Calculated properties

At the r2SCAN meta-GGA level, Zr3BeB5 (P-62m) shows a ρ(300 K) of 9 micro-ohm cm.
At the DFT (PBEsol) level, the (331) surface of Nb3W (Fm-3m) shows a specific surface energy of 2.8 J m-2.
According to r2SCAN meta-GGA, NbP4O12 (Pbcn) has a heat of formation of -2.3 eV/atom.
According to r2SCAN+U, K4CaCu2O4 (P4_12_12) has an average volume per atom of 19 Å3/atom.
At the r2SCAN meta-GGA level, the (010) surface of HfW2O8 (C2/c) shows an ionization potential of 9.2 eV.
According to r2SCAN+rVV10, AgAt (F-43m) has a theoretical smallest direct gap of 0.82 eV.
According to strained cells' levels (r2SCAN, without spin-orbit coupling), Ba8Au4AsP3 (Pm-3m) (temperature: 600, bands: hse06, carriers: holes, doping: 19) has a deformation potential E_def of the valence band of 1.1 eV.
At the r2SCAN with the RPA's correction level, a neutral Ni vacancy in Ni3Si2 (P21/m) shows a RPA-corrected E_f(VX) for the least electronegative element X of 0.98 eV.
According to HSE06 hybrid DFT, WB (P6_3/mmc) has a theoretical band gap of 0.0 eV. As measured, WB (β, orthorhombic Bf CrB-type, Cmcm) has a band gap of 0 eV (metallic, no gap).
According to Boltzmann equation in r2SCAN, AlSnAsO6 (P312) (temperature: 300) has an average lattice thermal conductivity at 300 K from the Boltzmann transport equation with r2SCAN of 29.61 W/(m K), a smallest principal value of the lattice thermal conductivity tensor at 300 K calculated with the r²SCAN functional of 28.7 W/(m K), a max-to-min anisotropy ratio of the phonon thermal conductivity at 300 K from r²SCAN BTE calculations of 1.10, a r2SCAN BTE mode-averaged phonon linewidth normalized by frequency at 300 K of 0.65 % and an off-diagonal fraction κOD/κL at 300 K (BTE, r2SCAN) of 0.73 %.
At the r2SCAN meta-GGA level, ZnHfF6 (R-3) shows an elastic shear modulus of 23 GPa and a Young's modulus of 44 GPa.
According to r2SCAN+U, at 0 K, by one route, Pb2FeNbO6 (I4mm) has a spontaneous electric polarisation (Ps) of 96.5 μC/cm². Measurements on PbFe0.5Nb0.5O3 (alloy, perovskite) find a spontaneous polarisation of 65 μC/cm² (film, saturation polarisation, approximate).